1. BaCaAg$_{4}$S$_{4}$ in #12: WC (remark: doubtful: it includes the strain energy of another functional's geometry) energy relative to the composition-weighted average of CaAg$_{2}$S$_{2}$ and BaAg$_{2}$S$_{2}$ in their P-3m1 forms 22.93 meV atom⁻¹